Compound  System  Method  Remark  Result
polar orthorhombic (Pca21) HfO2 with Si on 6.25% of the cation sites  biaxially strained (-2%) (001) film, single Hf30Si2O64 SQS, coherent polarization reversal, O-crossing path through Pbcm (cation planes traversed)  DFT (LDA)  the same calculation in r2SCAN+rVV10 missed its lab check; real films switch at far lower fields  intrinsic coercive field from the path's steepest slope (forward) 19.5 MV/cm; intrinsic coercive field from the path's steepest slope (backward) 18.6 MV/cm
[WO2F3(OH)]2- in aqueous media  distorted octahedral singlet complex  ωB97M-V/SMD//B3LYP-D4 with no outer waters  -  lowest Wiberg bond order from W to F 0.40; highest Wiberg bond order from W to F 0.52; lowest Wiberg bond order from W to oxo 1.54; highest Wiberg bond order from W to oxo 1.58; Wiberg bond order from W to hydroxide 0.71